First-principles data

BaAg2SiSTe3 in P1, no. 1, neutral sulfur antisite on the silicon site (SSi), vs. pure elements, 32 atoms/cell
functional: HSE06
remark: doubtful: it includes the strain energy of another functional's geometry
ΔEf: 2.90 eV

In6NP5 in Pmm2, no. 25, neutral native nitrogen interstitial (N_i), vs. pure elements, 24 atoms/cell
functional: PBEsol
ΔEf: 1.70 eV

La2PtSi2 in C2/m, no. 12, neutral missing silicon atom (VSi) (9-fold site), vs. pure elements, 30 atoms/cell
functional: HSE06
remark: doubtful: it includes the strain energy of another functional's geometry
ΔEf: 2.38 eV

MgZn3S2Te2 in Pm, no. 6, neutral magnesium antisite on the zinc site (MgZn) (site 1 of 3), vs. pure elements, 32 atoms/cell
functional: rMS-RPBEl
remark: doubtful: it includes the strain energy of another functional's geometry
ΔEf: -0.93 eV